Calculations on the gas-phase reaction HfCp2Cl2 + Si(O)(OSiH3)2 → Hf(OSi(OSiH3)2(cyclo[CHCHCHCHCH]))CpCl2 (second reactant: a molecular model of a silanone, which is an Si=O; surface modeled: silica) with transition-state theory with Eckart tunneling on ωB97M-V//ωB97X-D3(BJ) (remark: not checked against measurements) yield a decadic logarithm of the fraction of reactive collisions in the infinite-pressure limit at 100 °C of -14.1, a decadic logarithm of the fraction of reactive collisions in the infinite-pressure limit at 200 °C of -12.6, a decadic logarithm of the fraction of reactive collisions in the infinite-pressure limit at 300 °C of -11.6 and a decadic logarithm of the fraction of reactive collisions in the infinite-pressure limit at 400 °C of -10.9.